At the r²SCAN level, Ca2Ni3O6 (C2/m) shows a ΔHf of -1.8 eV atom⁻¹.
At the r2SCAN+rVV10 level, TlRbTe₂ (I4̄, No. 82) shows a net magnetization of 0.0 μ_B/atom.
At the r2SCAN+rVV10 level, MoBr₃ (P6̄2m, No. 189) shows a net magnetization of 0.0 μ_B/atom.
According to GGA-PBE, Y₃As₂ (P4/mbm, No. 127) has a mean atomic volume of 24 Å^3/atom.
At the r2SCAN+U+rVV10 level, CoBr₂·2H₂O (C2/m, No. 12) shows a calculated min. direct gap of 2.93 eV.
At the DD-r2SCANH with spin-orbit coupling level, KRbSiF₆ (P4/nmm, No. 129) shows a calculated band gap of 14.1 eV.
According to HSE, Fe₂O₅P (C2/c, No. 15) has a ΔHf of -2.1 eV atom⁻¹.
According to r2SCAN+rVV10, ordered Rb₀.₅Li₀.₅YS₂ (R3̄m, No. 166) has a ΔHf of -2.2 eV atom⁻¹.
According to r²SCAN, CuAgF₄ (P2₁/c, No. 14) has a mean atomic volume of 12 Å^3/atom.
At the r²SCAN level, RuCaSr₂O₆ (P2₁/c, No. 14) shows a mean atomic volume of 14 Å^3/atom.
At the r²SCAN level, HgRb₂F₆ (I4/mmm, No. 139) shows a net magnetization of 0.0 μ_B/atom.
According to GGA-PBE, NiVB₂ (Pnma, No. 62) has a volumetric mass density of 6.25 g/cm³, a formation energy with respect to competing phases of 82 meV/atom, a cohesive energy of 6.19 eV atom⁻¹ and a DOS at the Fermi level of 0.44 per eV per atom.